Ti4MoN5 (C2/m), -2% biaxial strain in the (001) plane by LDA -> theoretical band gap 0.00 eV
InAl5N6 (Cm), -1.5% uniaxial strain along [100], other dimensions held by PBEsol -> energy difference ΔE with respect to the unstrained lattice 2.856 meV atom⁻¹, σ_uniaxial (tensile > 0) -5.281 GPa
KNi2Se2 (I4/mmm, #139), +2% equibiaxial strain in (001) by r2SCAN -> DOS within ~0.2 eV of EF 1.104 states/eV per atom, energy difference ΔE with respect to the unstrained lattice 3.315 meV atom⁻¹, mean biaxial stress (tension positive) 1.177 GPa
ordered CdSe0.5Te0.5 (R-3m, #166) by PBE -> DOS within ~0.2 eV of EF 0.311 states/eV per atom, ⟨vF⟩ 4.528 10⁵ m/s